## Ca3Mg7Zn2 (R-3m)
r²SCAN results
remark: metallic, and in good metals electrons carry most of the heat
bulk modulus divided by modulus of rigidity: 1.57
vl: 5.36 km/s
vt: 3.15 km/s
mean sound speed: 3.49 km/s
Debye temperature θD: 353 K
minimal lattice thermal conductivity (k_min): 0.75 W/(m·K)

## Ti2V2O7 (C2/m)
r2SCAN+U results
magnetic moment: 0.00 μB/atom

## Ta4AuC2P (P-6m2)
r²SCAN results
real part of the relative permittivity at 633 nm: -0.21
dielectric loss factor ε″ at 633 nm wavelength: 21

## Rb2HgZnF6 (Fm-3m)
r²SCAN results
energy above hull (E_hull): 0.0 meV per atom
E_coh: 3.37 eV/atom
calculated density: 5.70 g/cm³
ΔEf with SOC: -2.496 eV/atom